First-principles data

monoclinic KLuS<sub>4</sub>Si in #4
functional: r²SCAN
field gradient Vzz (K): 0.88 ×10²¹ V/m²
field gradient's asymmetry (K): 0.53
quadrupole coupling size (K): 1.29 MHz
highest NQR line (K): 0.673 MHz
field gradient Vzz (Lu): 9.32 ×10²¹ V/m²
field gradient's asymmetry (Lu): 0.72